{"compound": "C₂NaSi", "space_group": "P3̄m1, #164", "method": "G0W0 with the Wannier-Mott model (from r²SCAN)", "energy of the lowest direct exciton by G0W0 and the Bethe-Salpeter equation [eV]": 2.37}
{"compound": "Li2ThN2", "space_group": "P-3m1", "method": "G0W0 with the Bethe-Salpeter equation (from r²SCAN)", "energy of the lowest direct exciton by G0W0 and the Bethe-Salpeter equation [eV]": 3.46, "theoretical binding energy of the exciton that the optical gap counts [eV]": 0.22}
{"compound": "ScTaO3F2", "space_group": "Pba2", "method": "G0W0 with the Bethe-Salpeter equation (from r²SCAN)", "energy of the lowest direct exciton by G0W0 and the Bethe-Salpeter equation [eV]": 4.63, "theoretical binding energy of the exciton that the optical gap counts [eV]": 0.94}
{"compound": "Ba₂NbO₆Tl", "space_group": "Fm3̄m, #225", "method": "G0W0 with the Wannier-Mott model (from r²SCAN)", "energy of the lowest direct exciton by G0W0 and the Bethe-Salpeter equation [eV]": 4.01}
{"compound": "F₅Hg₂OTa", "space_group": "P1, #1", "method": "G0W0 with the Bethe-Salpeter equation (from r²SCAN)", "energy of the lowest direct exciton by G0W0 and the Bethe-Salpeter equation [eV]": 4.77, "theoretical binding energy of the exciton that the optical gap counts [eV]": 0.89}
{"compound": "As₄ClCsO₆", "space_group": "P6/mmm, #191", "method": "G0W0 with the Bethe-Salpeter equation (from r²SCAN)", "energy of the lowest direct exciton by G0W0 and the Bethe-Salpeter equation [eV]": 5.14, "theoretical binding energy of the exciton that the optical gap counts [eV]": 0.82}